{"compound": "NiO (nickelous oxide)", "space_group": "Fm-3m, No. 225", "system": "under biaxial strain of +2.4% in the (001) plane", "method": "LDA (VWN)", "remark": "not the ground state; doubtful", "total magnetic moment per atom [μB/atom]": 0.0}
{"compound": "DyNi9In2", "space_group": "P4/mbm, No. 127", "method": "PBE", "cell volume per atom [Å^3/atom]": 14}
{"compound": "PtTe2 (platinum ditelluride)", "system": "ultrathin sheet", "method": "PBE", "remark": "doubtful", "average electron effective mass [m₀]": 0.22}
{"compound": "GeSi3", "space_group": "R3m, No. 160", "method": "PBE", "cell volume per atom [Å^3/atom]": 21}
{"compound": "LuTaO4 (lutetium orthotantalate)", "space_group": "P-4m2, No. 115", "method": "r2SCAN", "ΔEf [eV/atom]": -3.3}
{"compound": "L12 Ni3Mn", "space_group": "Pm-3m", "method": "WC", "total magnetic moment per atom [μB/atom]": 1.2, "observed": "saturation moment per atom = 1.02 μB (Cu3Au type (L1_2))"}
{"compound": "MnNi4In", "space_group": "P63mc, No. 186", "method": "PBE", "length of lattice vector a [Å]": 4.800, "unit-cell parameter c [Å]": 7.772}
{"compound": "ZnHgSeTe", "space_group": "P3m1", "method": "r2SCAN", "cell volume per atom [Å^3/atom]": 29}